DFT results

The band of the bend of OH bonded to Si (mixed with the Si-O stretch of OH bonded to Si; the higher in wavenumber of 2 such; one mode per cell) at the reacting site before the step O-HfCl3* + NH3 → O-HfCl2(NH2)* + HCl (earlier: HfCl4 binds at O-H and loses Cl as HCl) on α-cristobalite SiO2(101) with 4.9 single silanols per nm² (1.6 nm² cell) was studied in r²SCAN+rVV10, where its contribution of the assigned motion to the band equals 58 %.